DFT results

* monoclinic CaCdC$_{4}$N$_{4}$S$_{4}$ (C2, #5): r2SCAN lowest optical phonon at the zone centre (negative if imaginary) 61.91 cm⁻¹
* trigonal CrHfWN$_{3}$ (P3m1, #156): r2SCAN lowest optical phonon at the zone centre (negative if imaginary) 106.4 cm⁻¹
* trigonal ZrSnSSe$_{3}$ (P3m1, #156), external pressure of 0.5 GPa: rVV10 lowest optical phonon at the zone centre (negative if imaginary) 24.64 cm⁻¹
* tetragonal BaRuAs (P4/nmm, #129), +1% (001) biaxial strain: HSE06 lowest optical phonon at the zone centre (negative if imaginary) 62.66 cm⁻¹
* tetragonal TaVWRu (P4mm, #99), uniaxial strain ε = -4.5% along [110]: PET-MAD-S 1.6 (machine-learned potential) lowest optical phonon at the zone centre (negative if imaginary) 119.7 cm⁻¹
* trigonal CaMg$_{2}$PAs (P3m1, #156): PBEsol lowest optical phonon at the zone centre (negative if imaginary) 134.3 cm⁻¹, mean electronic relative permittivity 8.685, long-wavelength refractive index (mean over directions) 2.947
* trigonal TaSi$_{5}$C$_{6}$ (P3m1, #156): r2SCAN lowest optical phonon at the zone centre (negative if imaginary) 41.19 cm⁻¹
* MgZn2Te3 (P3m1): PET-OMat-S (machine-learned potential) lowest optical phonon at the zone centre (negative if imaginary) 33.18 cm⁻¹
* tetragonal Hf$_{4}$W (I4/m, #87): PBEsol lowest optical phonon at the zone centre (negative if imaginary) 59.32 cm⁻¹
* HfNbPtS6 (P3m1): r2SCAN+rVV10 lowest optical phonon at the zone centre (negative if imaginary) 23.06 cm⁻¹
* rhombohedral CuIrS$_{2}$ (R$\bar{3}$m, #166): PBEsol lowest optical phonon at the zone centre (negative if imaginary) 97.26 cm⁻¹
* rhombohedral Al$_{5}$N$_{2}$As$_{2}$Sb (R3m, #160): PET-OMAD-S (machine-learned potential) lowest optical phonon at the zone centre (negative if imaginary) 42.28 cm⁻¹
* tetragonal ZrInAl$_{2}$ (P4/mmm, #123): HSE06 lowest optical phonon at the zone centre (negative if imaginary) 126.8 cm⁻¹
* tetragonal VNb$_{2}$Mn$_{3}$ (P4/mmm, #123), constrained to the TaNb$_{2}$Mn$_{3}$ lattice: PET-OMat-S (machine-learned potential) lowest optical phonon at the zone centre (negative if imaginary) 89.44 cm⁻¹
* rhombohedral Al$_{5}$AsSb$_{4}$ (R3m, #160), -2.4% (0001) biaxial strain: r2SCAN lowest optical phonon at the zone centre (negative if imaginary) 39.80 cm⁻¹, mean lattice thermal conductivity at 300 K 35.44 W/(m K), lattice thermal conductivity across the c axis at 300 K 38.69 W/(m K), mean lattice thermal conductivity at 300 K with a single isotope of each element 36.21 W/(m K)
* orthorhombic HfSi$_{3}$CGe$_{3}$ (Pmm2, #25): r2SCAN lowest optical phonon at the zone centre (negative if imaginary) 42.03 cm⁻¹
* V5Ga (Cmmm): PET-OMat-S (machine-learned potential) lowest optical phonon at the zone centre (negative if imaginary) 123.8 cm⁻¹
* orthorhombic Pb$_{8}$SSe$_{6}$Te (Cmmm, #65): PET-OMAD-S (machine-learned potential) lowest optical phonon at the zone centre (negative if imaginary) 23.76 cm⁻¹
* BaPdZn2 (R-3m), on the lattice of BaCuZn2: r2SCAN lowest optical phonon at the zone centre (negative if imaginary) 51.72 cm⁻¹
* trigonal GaB$_{2}$P$_{2}$Sb (P3m1, #156): HSE06 lowest optical phonon at the zone centre (negative if imaginary) 90.44 cm⁻¹
* LaSc2In2N5 (Imm2): PET-OMat-S (machine-learned potential) lowest optical phonon at the zone centre (negative if imaginary) -142.0 cm⁻¹
* hexagonal BaCaAs$_{2}$ (P$\bar{6}$m2, #187): PBEsol lowest optical phonon at the zone centre (negative if imaginary) 96.74 cm⁻¹
* monoclinic Cs$_{5}$F$_{4}$Br (C2/m, #12): HSE06 lowest optical phonon at the zone centre (negative if imaginary) 31.98 cm⁻¹
* monoclinic Ga$_{3}$GeCN$_{3}$ (Pm, #6): PBEsol lowest optical phonon at the zone centre (negative if imaginary) 137.3 cm⁻¹, mean electronic relative permittivity 6.405, long-wavelength refractive index (mean over directions) 2.531